First-principles data

Sn<sub>4</sub>Ge<sub>2</sub>S<sub>3</sub>Te<sub>3</sub> [P2/m], at 1.5 GPa / vdW-DF3-opt2 / volume per atom: 26.2 Å^3/atom
SnAg<sub>4</sub>Mg [F-43m] / r2SCAN meta-GGA / volume per atom: 19.6 Å^3/atom
Ta<sub>2</sub>PbKO<sub>6</sub> [Fm-3m], +1% uniaxial strain along [110] / SevenNet-0 (machine-learned potential) / volume per atom: 13.4 Å^3/atom
NbHf<sub>4</sub>N<sub>4</sub> [I4/m] / MACE-MPA-0 (machine-learned potential) / volume per atom: 12.7 Å^3/atom
AuVO3 [R-3] / HSE06 hybrid DFT / volume per atom: 12.3 Å^3/atom
Co<sub>3</sub>Fe<sub>2</sub> [R-3m] / r2SCAN meta-GGA / volume per atom: 11.3 Å^3/atom
Sn<sub>3</sub>Ru<sub>4</sub>Mn [I4/mmm] / MACE-MPA-0 (machine-learned potential) / volume per atom: 15.9 Å^3/atom
ZnAg<sub>4</sub>Sr [P-6m2], +1% biaxial strain in the (0001) plane / HSE06 hybrid DFT / volume per atom: 22.1 Å^3/atom